At the DFT (r2SCAN) level, Mn at the Σ11(332)[1-10] STGB in bcc Mo (occupying Mo lattice sites, 1.07 solutes per nm²) shows a closest Mn-Mo approach of 2.50 Å, a q_Bader(Mn solute) of -0.04 e and a GB expansion along the plane normal, referenced to the clean GB of -0.04 Å.